r²SCAN predicts that an In atom (bonded to 5 O; to 6 O without the defect; 2.39 Å from the defect) at an O vacancy (charge 0; the missing O was bonded to 2 In and 2 Zn; nearest metals Zn at 1.5 Å, Zn at 1.9 Å, In at 1.9 Å, In at 2.4 Å and Ga at 3.5 Å) in melt-quenched amorphous InGaZnO4 (quench rate 270 K/ps) (remark: such values missed their lab check, which had only other elements; a learned potential made the glass) has a quadrupole coupling C_Q of ¹¹⁵In of 286 MHz and a field-gradient asymmetry η of 0.45.

r²SCAN with semicore states predicts that an In atom (bonded to 6 O at 2.14 to 2.43 Å) in amorphous In-Ga-Zn oxide (In:Ga:Zn = 10:1:1) (defect-free, quenched sample 2) (remark: such values missed their lab check, which had only other elements; a learned potential made the glass; the sign means little, as η is near 1) has a quadrupole coupling C_Q of ¹¹⁵In of 214 MHz.

r²SCAN with semicore states gives an In atom (bonded to 6 O at 2.10 to 2.38 Å) in amorphous In-Ga-O with In:Ga = 2:1 (pristine, quenched model 2) (remark: such values missed their lab check, which had only other elements; a learned potential made the glass) a quadrupole coupling C_Q of ¹¹⁵In of -244 MHz.

HSE06 on r²SCAN geometries predicts that an In atom (bonded to 6 O; 2.73 Å from the defect) at an O vacancy holding one H (charge -1; as H on metal; the missing O was bonded to 2 In and 1 Zn; nearest metals In at 1.6 Å, In at 1.8 Å, Zn at 2.3 Å, In at 3.2 Å and In at 3.3 Å) in amorphous In-Zn-O with In:Zn = 1:1 (remark: such values missed their lab check, which had only other elements; a learned potential made the glass; the structure isn't a minimum in HSE06; it may ionize in a larger cell; metals trap two of the electrons, and in HSE06 such forms are almost never as stable as charge +1) has a quadrupole coupling C_Q of ¹¹⁵In of 107 MHz.

HSE06 on r²SCAN geometries predicts that an In atom (with a share of the trapped electrons; neighbours O at 2.06, 2.25 and 2.33 Å; nearest metal In at 2.88 Å; 3.65 Å from the defect) at interstitial H (charge -1; as a hydroxyl; nearest metals Zn at 2.4 Å, Zn at 2.5 Å, In at 2.7 Å, Zn at 2.9 Å and Zn at 3.3 Å) in amorphous phase of In-Ga-Zn-O with 5:1:6 cation stoichiometry (remark: such values missed their lab check, which had only other elements; a learned potential made the glass; it may ionize in a larger cell; metals trap two of the electrons, and in HSE06 such forms are almost never as stable as charge +1) has a quadrupole coupling C_Q of ¹¹⁵In of -361 MHz and a field-gradient asymmetry η of 0.30.

LAK on r²SCAN geometries predicts that an In atom (bonded to 6 O at 2.08 to 2.40 Å) (the lower in coupling of 2 such) in amorphous phase of In-Ga-Zn-O with 4:2:3 cation stoichiometry (pristine, quenched model 2) (remark: such values missed their lab check, which had only other elements; a learned potential made the glass) has a quadrupole coupling C_Q of ¹¹⁵In of -248 MHz.

r²SCAN gives an In atom (bonded to 5 O; to 6 O without the defect; 2.46 Å from the defect) at an O vacancy holding one H (charge -1; as H on metal; the missing O was bonded to 2 In and 2 Zn; nearest metals Zn at 1.5 Å, Zn at 2.1 Å, In at 2.5 Å, In at 2.5 Å and In at 2.9 Å) in amorphous phase of In-Ga-Zn-O with 2:1:1 cation stoichiometry (remark: such values missed their lab check, which had only other elements; a learned potential made the glass; it may ionize in a larger cell; metals trap two of the electrons, and in HSE06 such forms are almost never as stable as charge +1; includes a lasting rearrangement of the glass) a quadrupole coupling C_Q of ¹¹⁵In of 234 MHz and a field-gradient asymmetry η of 0.62.

HSE06 on r²SCAN geometries gives an In atom (bonded to 6 O at 2.05 to 2.39 Å) in amorphous phase of In-Ga-Zn-O with 1:3:2 cation stoichiometry (pristine, quenched model 7) (remark: such values missed their lab check, which had only other elements; a learned potential made the glass) a quadrupole coupling C_Q of ¹¹⁵In of 259 MHz.

HSE06 on r²SCAN geometries predicts that an In atom (bonded to 5 O; 3.78 Å from the defect) at an O vacancy holding one H (charge +1; as H on metal; the missing O was bonded to 3 In; nearest metals In at 2.0 Å, In at 2.2 Å, In at 2.5 Å, In at 3.2 Å and In at 3.7 Å) in amorphous-phase In2O3 (remark: such values missed their lab check, which had only other elements; a learned potential made the glass) has a quadrupole coupling C_Q of ¹¹⁵In of -323 MHz.

LAK on r²SCAN geometries predicts that an In atom (bonded to 6 O; 2.69 Å from the defect) at interstitial H (charge -1; as a hydroxyl; nearest metals In at 2.6 Å, In at 2.7 Å, In at 2.8 Å, In at 2.9 Å and In at 3.1 Å) in amorphous In-Ga-O with In:Ga = 3:1 (remark: such values missed their lab check, which had only other elements; a learned potential made the glass; it may ionize in a larger cell; metals trap two of the electrons, and in HSE06 such forms are almost never as stable as charge +1; the sign means little, as η is near 1) has a quadrupole coupling C_Q of ¹¹⁵In of -228 MHz.

r²SCAN gives an In atom (neighbours O at 2.06, 2.06, 2.11 and 2.14 Å; nearest metal Zn at 3.19 Å; 2.31 Å from the defect) at an O vacancy (charge +2; the missing O was bonded to 2 In and 1 Ga; nearest metals In at 2.3 Å, In at 2.4 Å, Ga at 2.6 Å, Zn at 3.4 Å and Ga at 3.5 Å) in amorphous phase of In-Ga-Zn-O with 3:1:2 cation stoichiometry (remark: such values missed their lab check, which had only other elements; a learned potential made the glass) a quadrupole coupling C_Q of ¹¹⁵In of 182 MHz and a field-gradient asymmetry η of 0.51.

HSE06 on r²SCAN geometries predicts that an In atom (bonded to 5 O at 2.04 to 2.40 Å) in amorphous phase of In-Ga-Zn-O with 5:1:3 cation stoichiometry (pristine, quenched model 4) (remark: such values missed their lab check, which had only other elements; a learned potential made the glass) has a quadrupole coupling C_Q of ¹¹⁵In of -312 MHz.

LAK on r²SCAN geometries predicts that an In atom (bonded to 5 O; to 6 O without the defect; 2.60 Å from the defect) at an O vacancy holding one H (charge -1; as H on metal; the missing O was bonded to 2 In, 1 Ga and 1 Zn; nearest metals In at 1.5 Å, In at 1.8 Å, In at 2.6 Å, In at 2.8 Å and Ga at 3.4 Å) in amorphous phase of In-Ga-Zn-O with 2:3:1 cation stoichiometry (remark: such values missed their lab check, which had only other elements; a learned potential made the glass; metals trap two of the electrons, and in HSE06 such forms are almost never as stable as charge +1) has a quadrupole coupling C_Q of ¹¹⁵In of 168 MHz.